Calculated properties

crystal & space group & theory & net moment [μB per atom] \\
\hline
AgCdGaS3 & Cm & r2SCAN+rVV10 & 0.00 \\
Ba2LaO6Sb & R-3, No. 148 & HSE06 & 0.00 \\
NOTi3 & R3c, No. 161 & r2SCAN & 0.00 \\
Al5C3N & P63mc, No. 186 & r2SCAN & 0.00 \\
Li4Sr3P4 & Immm & LAK & 0.00 \\
CaAu3Si & P4/nmm & r2SCAN & 0.00 \\
S2Zr5 & C2/c, No. 15 & r2SCAN & 0.00 \\
AgBiBr4 & P2/m & r2SCAN+rVV10 & 0.00 \\